Computed values

With r²SCAN+rVV10 shifted to the HSE06 gap, we obtain for C₅H₃Br₂N (space group Pnma, orthorhombic) a long-wavelength refractive index of 1.86, a high-frequency relative permittivity of 3.45, a refractive index at 589 nm of 1.91, a long-wavelength refractive-index anisotropy of 0.460, a birefringence at 589 nm of 0.511 and a V-number of 24.